First-principles data

## Ir [Fm-3m, No. 225], interstitial C paired with Al substituting for Ir, 108-site supercell, pair separation 4.33 Å, 1 common host neighbor, C coordinated by 6 Ir
r²SCAN results
shortest C-Ir distance: 2.03 Å